Computed values

When rock salt ZnO with S on 8.33% of the anion sites (stress-free, Zn48O44S4 cell) is calculated with HSE06 on r2SCAN+rVV10 geometries (remark: this method missed its lab check), the computed band gap (counting any defect levels) is 2.26 eV.
When rock salt AlN with Ca on 4.17% of the cation sites and Sn on 4.17% of the cation sites (stress-free, one quasi-random Al44Ca2Sn2N48 cell) is calculated with DFT (PBEsol) (remark: the same calculation in HSE06 missed its lab check), the computed band gap (counting any defect levels) is 3.23 eV.
We ran HSE06 on r2SCAN+rVV10 geometries on rock-salt AlN co-doped with 12.5 at.% Be and 12.5 at.% Ge (cation basis) (zero stress, one Al₃₆Be₆Ge₆N₄₈ special quasirandom structure (SQS)) (remark: this method missed its lab check) and found that its computed band gap (counting any defect levels) is 4.06 eV.
When a parallel bilayer of MgBr2 on GaSe in AbbA BcA stacking (sites lettered from the bottom, anions in capitals, strained to a common lattice) is calculated with HSE06 on r2SCAN+rVV10 geometries (remark: not checked against measurements), the computed band gap is 2.79 eV.
We ran HSE06 on r2SCAN+rVV10 geometries on HfO₂ (polar orthorhombic, No. 29) doped with La and Ta on 6.25% and 6.25% of the cation sites respectively (in-plane cell vectors of the polar phase's (001) plane scaled by 0% biaxial strain, own orientation of lowest energy, one special quasi-random Hf₂₈La₂Ta₂O₆₄ cell) (remark: not checked against measurements) and found that its computed band gap (counting any defect levels) is 5.31 eV.
We ran optB86b-vdW on a bilayer of boron phosphide on MoSSe (S-Mo-Se from the bottom) in AbA Ca stacking (sites lettered from the bottom, anions in capitals, strained to a common lattice) (remark: not checked against measurements) and found that its computed band gap is 0.81 eV.
When tetragonal (P42/nmc) Hf0.5Zr0.5O2 with Al on 6.25% of the cation sites and Cl on 3.12% of the anion sites (stress-free, one quasi-random Hf15Zr15Al2O62Cl2 cell) is calculated with DFT (PBEsol) (remark: not checked against measurements; the tetragonal cell is distorted, and is tetragonal only on average), the computed band gap (counting any defect levels) is 4.09 eV.
When layered hexagonal (held flat) ZnO with Ti on 4.17% of the cation sites and compensating vacancies on 4.17% of the cation sites (stress-free, one quasi-random Zn44Ti2O48 cell) is calculated with HSE06 on r2SCAN+rVV10 geometries (remark: this method missed its lab check), the computed band gap (counting any defect levels) is 2.85 eV.